Zr4N (Cmce, #64) was studied in r2SCAN meta-GGA, where its avg. Bader vol. (Zr) equals 21.4 Å3 and its avg. Bader vol. (N) equals 12.0 Å3.